{"compound": "Pd(111) [Fm3̄m]/PbO(100) [Pbcm] stack", "measured": "Pd on PbO: Schottky barrier for electrons 0.96 eV (300 K)", "method": "r2SCAN+rVV10 with HSE06 band edges", "remark": "this method failed a lab check: a barrier's change between two metals on one substrate", "electron barrier height [eV]": 1.11, "hole barrier height [eV]": 1.79}
{"compound": "Hf₅Te₄(110) [I4/m]/BP(110) [F4̄3m] stack", "method": "r2SCAN+rVV10 with HSE06 band edges", "remark": "this method failed a lab check: a barrier's change between two metals on one substrate", "electron barrier height [eV]": 1.34, "hole barrier height [eV]": 0.605}
{"compound": "TaN(100) [Fm3̄m]/MgO(100) [Fm3̄m] stack, fit 2", "method": "r2SCAN+rVV10 with HSE06 band edges", "remark": "this method failed a lab check: a barrier's change between two metals on one substrate", "electron barrier height [eV]": 1.36, "hole barrier height [eV]": 5.34}
{"compound": "Ni(111)/BeO(101̄0) (wurtzite type) interface", "method": "r2SCAN+rVV10 with HSE06 band edges", "electron barrier height [eV]": 5.33}
{"compound": "Fd-3m YRh2(100) on F-43m ZnS(100), fit 2", "method": "r2SCAN+rVV10 with HSE06 band edges", "remark": "this method failed a lab check: a barrier's change between two metals on one substrate", "electron barrier height [eV]": 1.53, "hole barrier height [eV]": 1.87}
{"compound": "Pd₄Se(001) [P4̄2₁c]/BaTiF₆(101̄0) [R3̄m] stack", "method": "r2SCAN+rVV10 with HSE06 band edges", "remark": "this method failed a lab check: a barrier's change between two metals on one substrate", "electron barrier height [eV]": 0.637, "hole barrier height [eV]": 6.00}
{"compound": "TiS₂/single-layer SnO", "method": "r2SCAN+rVV10 with HSE06 band edges", "remark": "this method failed a lab check: a barrier's change between two contacts, against spectra", "electron barrier height [eV]": 3.22, "hole barrier height [eV]": 0.768}
{"compound": "Au on GaP(110)", "measured": "Au on GaP: Schottky barrier for electrons 1.3 eV (300 K, n-type; average where reported values spread), Schottky barrier for holes 0.94 eV (interface Fermi level relative to valence band maximum)", "method": "r2SCAN with HSE06 band edges", "remark": "this method failed a lab check: a barrier's change between two contacts on one III–V crystal; this method failed a lab check: a barrier's change between two nitrides or other such compounds on Si or Ge", "electron barrier height [eV]": 1.46, "hole barrier height [eV]": 0.779}
{"compound": "NiTe₂(0001) [P3̄m1]/SnO₂(100) [P4₂/mnm] stack", "method": "r2SCAN+rVV10 with HSE06 band edges", "remark": "this method failed a lab check: a barrier's change between two metals on one substrate", "electron barrier height [eV]": -0.345, "hole barrier height [eV]": 3.20}
{"compound": "Pt(100) [Fm3̄m]/LiI(100) [Fm3̄m] stack", "method": "r2SCAN+rVV10 with HSE06 band edges", "remark": "this method failed a lab check: a barrier's change between two metals on one substrate", "electron barrier height [eV]": 2.70, "hole barrier height [eV]": 2.26}
{"compound": "Fm-3m TaN(100) on Pnma CaTiO3(001)", "method": "r2SCAN+rVV10 with HSE06 band edges", "remark": "this method failed a lab check: a barrier's change between two metals on one substrate", "electron barrier height [eV]": 0.228, "hole barrier height [eV]": 3.70}
{"compound": "Ir(001)/NaTaO₃(120) (orthorhombic perovskite type) interface", "method": "r2SCAN+rVV10 with HSE06 band edges", "electron barrier height [eV]": 0.573}